Computed values

HSE06 (partly with r²SCAN force constants) + T-matrix predicts that interstitial Li in BN (space group F-43m) (charge +1) (remark: not checked against measurements; the defect's scattering is probably a little low; a charged defect's resonance can depend on the cell's size) has a lowest resonant phonon-scattering frequency (sharp or broad, from the scattering phase shifts) of 24 THz.
r²SCAN + T-matrix gives Zn in an interstitial position (Zn_i) in magnesia (MgO) (in the q = +2 charge state) (remark: not checked against measurements; the defect's scattering is probably a little low; a charged defect's resonance can depend on the cell's size) a lowest resonant phonon-scattering frequency (sharp or broad, from the scattering phase shifts) of 2.7 THz.
r²SCAN + T-matrix gives an Y atom occupying a Ga lattice site (Y_Ga) in gallium(III) nitride (GaN) (neutral charge state) (remark: not checked against measurements) a lowest resonant phonon-scattering frequency (sharp or broad, from the scattering phase shifts) of 3.2 THz.
PBEsol (partly with r²SCAN force constants) + T-matrix predicts that P in an interstitial position (P_i) in zinc-blende Ge0.5Si0.5 (space group F-43m) (ordered structure, +1 charge state) (remark: not checked against measurements; from a small supercell, whose images affect the defect strongly; the real, disordered material conducts heat much less well; the force constants are rough) has a lowest resonant phonon-scattering frequency (sharp or broad, from the scattering phase shifts) of 1.9 THz.
r²SCAN + T-matrix gives Te on a lattice site (Te_C) in diamond (carbon) (-1 charge state, spin 1/2, Te relaxed off-center) (remark: not checked against measurements; leaves out scattering by the defect's spin or reorientation) a lowest resonant phonon-scattering frequency (sharp or broad, from the scattering phase shifts) of 5.5 THz.
HSE06 (partly with r²SCAN force constants) + T-matrix predicts that H in an interstitial position (H_i) in B3 aluminium phosphide (in the q = -1 charge state) (remark: not checked against measurements; the defect's scattering is probably a little low; a charged defect's resonance can depend on the cell's size; rough, as an atom is too loosely held to be harmonic) has a lowest resonant phonon-scattering frequency (sharp or broad, from the scattering phase shifts) of 1.6 THz.
PBEsol (partly with r²SCAN force constants) + T-matrix gives a H atom occupying an As lattice site (H_As) in gallium(III) arsenide (GaAs) (q = +2, H displaced from the lattice site after relaxation) (remark: not checked against measurements; the defect's scattering is probably a little low; a charged defect's resonance can depend on the cell's size; rough, as an atom is too loosely held to be harmonic) a lowest resonant phonon-scattering frequency (sharp or broad, from the scattering phase shifts) of 1.3 THz.
HSE06 (partly with r²SCAN force constants) + T-matrix gives interstitial B in wurtzite AlN (space group P63mc) (charge +3) (remark: not checked against measurements; the defect's scattering is probably a little low; a charged defect's resonance can depend on the cell's size; from a small supercell, whose images affect the defect strongly) a lowest resonant phonon-scattering frequency (sharp or broad, from the scattering phase shifts) of 5.2 THz.
r²SCAN + T-matrix predicts that a Cr atom occupying a Zn lattice site (Cr_Zn) in IGZO (ZnInGaO4) (space group R3m) (ordered cell, defect charge +2, 2S = 2) (remark: not checked against measurements; the defect's scattering is probably a little low; a charged defect's resonance can depend on the cell's size; leaves out scattering by the defect's spin or reorientation; the real, disordered material conducts heat much less well) has a lowest resonant phonon-scattering frequency (sharp or broad, from the scattering phase shifts) of 2.5 THz.
r²SCAN + T-matrix gives a Cl atom occupying an As lattice site (Cl_As) in zinc-blende boron monoarsenide (in the q = +2 charge state) (remark: not checked against measurements; rough, as an atom is too loosely held to be harmonic) a lowest resonant phonon-scattering frequency (sharp or broad, from the scattering phase shifts) of 1.0 THz.
PBEsol (partly with r²SCAN force constants) + T-matrix gives a W atom occupying a Si lattice site (W_Si) in 4H-carborundum (4H, Si(k) site, q = +2) (remark: not checked against measurements; the defect's scattering is probably a little low; a charged defect's resonance can depend on the cell's size; from a small supercell, whose images affect the defect strongly) a lowest resonant phonon-scattering frequency (sharp or broad, from the scattering phase shifts) of 3.5 THz.
HSE06 (partly with r²SCAN force constants) + T-matrix predicts that a P atom occupying an O lattice site (P_O) in bixbyite indium sesquioxide (relaxed off-site P, interstitial–vacancy-like configuration, defect charge +3) (remark: not checked against measurements; the defect's scattering is probably a little low; a charged defect's resonance can depend on the cell's size) has a lowest resonant phonon-scattering frequency (sharp or broad, from the scattering phase shifts) of 2.0 THz.
r²SCAN + T-matrix gives a Mo atom occupying a Zn lattice site (Mo_Zn) in zinc(II) oxide (ZnO) (in the q = +4 charge state) (remark: not checked against measurements; the defect's scattering is probably a little low; a charged defect's resonance can depend on the cell's size; the change in the bonds probably reaches beyond the atoms calculated; rough, as a distortion around the defect is nearly unstable) a lowest resonant phonon-scattering frequency (sharp or broad, from the scattering phase shifts) of 1.7 THz.
r²SCAN + T-matrix gives a B atom occupying an Al lattice site (B_Al) in aluminium antimonide (AlSb) (neutral charge state) (remark: not checked against measurements) a lowest resonant phonon-scattering frequency (sharp or broad, from the scattering phase shifts) of 3.1 THz.
HSE06 (partly with r²SCAN force constants) + T-matrix gives a F atom occupying an As lattice site (F_As) in indium(III) arsenide (InAs) (q = +2, F displaced from the lattice site after relaxation) (remark: not checked against measurements; the defect's scattering is probably a little low; a charged defect's resonance can depend on the cell's size) a lowest resonant phonon-scattering frequency (sharp or broad, from the scattering phase shifts) of 2.4 THz.
r²SCAN + T-matrix gives Er on Al's site in alpha-Al2O3 (space group R-3c) (neutral) (remark: not checked against measurements) a lowest resonant phonon-scattering frequency (sharp or broad, from the scattering phase shifts) of 3.0 THz.